r2SCAN ΔSCF on HSE06 geometries run on HfO2/SiO2 on strained Si0.75Ge0.25(001) with the in-plane lattice constant of Si, Si atom (bonded to 3 Si at 2.36 to 2.38 Å and 1 Ge at 2.42 Å; 5.6 Å from the defect's centre; 1.7 Å into the Si0.75Ge0.25 from the Si0.75Ge0.25/SiO2 interface at the channel's upper face) at interstitial H (charge 0; spin moment 1 μB; 1.4 Å into the amorphous SiO2 from the Si0.75Ge0.25/SiO2 interface at the channel's upper face) in a stack (remark: atoms' shifts narrowly missed their lab check; one small model of the interface; the alloy is an ordered stand-in; the mean of any spin-split line; the frozen core made Si's shifts 12% too large in test molecules) finished: Si 2p XPS chemical shift relative to the average binding energy inside defect-free Si0.75Ge0.25 = -0.08 eV
r2SCAN ΔSCF on HSE06 geometries run on SiO2/4H-SiC(11-20) stack, Si atom (bonded to 3 O at 1.59 to 1.63 Å and 1 Si at 2.39 Å; 1.1 Å from the defect's centre; 4.2 Å into the amorphous SiO2 from the interface) at an O vacancy (charge 0; 3.1 Å into the amorphous SiO2 from the interface) in a stack (remark: atoms' shifts narrowly missed their lab check; one small model of the interface; the frozen core made Si's shifts 12% too large in test molecules) finished: EB(Si 2p, with defect) − EB(Si 2p, same atom without defect) = -0.70 eV
r2SCAN ΔSCF on HSE06 geometries run on SiO2/Si(001) stack, Si atom (bonded to 1 F at 1.61 Å and 3 Si at 2.34 to 2.42 Å; bonded to the added F; 0.7 Å into the Si from the interface) at a Si dangling bond (backed by three Si, a model of the Pb1 centre) with added F (charge 0; at the interface) in a stack (remark: atoms' shifts narrowly missed their lab check; one small model of the interface; the frozen core made Si's shifts 12% too large in test molecules) finished: binding-energy shift of the Si 2p photoemission line from its mean position in the defect-free Si interior = 1.24 eV
r2SCAN ΔSCF on HSE06 geometries run on m-HfO2(001)/a-SiO2 heterostructure, Si atom (bonded to 1 H at 1.48 Å and 4 O at 1.67 to 1.76 Å; bonded to the added H; 4.7 Å into the amorphous SiO2 from the interface) at interstitial H (charge -1; 4.7 Å into the amorphous SiO2 from the interface) in a stack (remark: atoms' shifts narrowly missed their lab check; one small model of the interface; the frozen core made Si's shifts 12% too large in test molecules) finished: ΔEB(Si 2p) referenced to the average line position inside the a-SiO2 layer without the defect = -2.48 eV
HSE06 ΔSCF run on pseudomorphic Si0.5Ge0.5 on Si(001), Si atom (bonded to 4 Si at 2.35 to 2.62 Å; 2.1 Å from the defect's centre; 0.7 Å into the Si from the interface) at a Si vacancy (charge -2; 2.0 Å into the Si from the interface) in a stack (remark: atoms' shifts narrowly missed their lab check; one small model of the interface; the frozen core made Si's shifts 12% too large in test molecules; includes this model's interface dipole) finished: Si 2p XPS chemical shift relative to the average binding energy inside defect-free Si0.5Ge0.5 = -0.84 eV
r2SCAN ΔSCF run on 4H-SiC, Cl substitutional on C, 4H polytype, charge +1, on the C site with 4 Si at 1.88 to 1.90 Å, atom: Si with 3 C at 1.84 to 1.85 Å and 3 Si at 2.48 to 2.50 Å, 2.6 Å from the defect (remark: such values missed their lab check; the ground state's spin is unsure; the frozen core may make Si's shifts 10 to 20% too large) finished: Si 2p binding energy shift with respect to the corresponding site in the pristine bulk = -0.87 eV, ΔEB(Si 2p) relative to the perfect-crystal Si site average = -0.89 eV, initial-state contribution to the Si 2p core-level shift relative to the same site in the perfect crystal = -0.34 eV, screening contribution to the Si 2p binding-energy shift with respect to the corresponding site in the pristine crystal = -0.53 eV
r2SCAN ΔSCF on HSE06 geometries run on SiO2/Si3N4, Si atom (bonded to 3 N at 1.74 to 1.77 Å and 1 Se at 2.19 Å; bonded to the added Se; 6.0 Å into the amorphous Si3N4 from the other interface) at an N dangling bond (backed by two Si) with Se in place of the N (charge 0; 5.6 Å into the amorphous Si3N4 from the interface) in a stack (remark: atoms' shifts narrowly missed their lab check; one small model of the interface; the frozen core made Si's shifts 12% too large in test molecules) finished: EB(Si 2p, with defect) − EB(Si 2p, same atom without defect) = -0.35 eV
r2SCAN ΔSCF run on diamond cubic Si [Fd-3m], Ga on Si's site next to Pt on Si's site, charge -1, atom: Si with 3 Si at 2.32 to 2.36 Å and 1 Pt at 2.33 Å, 2.3 Å from the defect (remark: such values missed their lab check; the ground state's spin is unsure; one k-point can split like atoms by about 0.3 eV; the frozen core may make Si's shifts 10 to 20% too large) finished: Si 2p core-level shift (CLS) referenced to the ideal bulk crystal = -0.93 eV, initial-state Si 2p binding-energy shift with respect to the pristine crystal = -0.88 eV, final-state term of the Si 2p CLS (referenced to the defect-free bulk) = -0.05 eV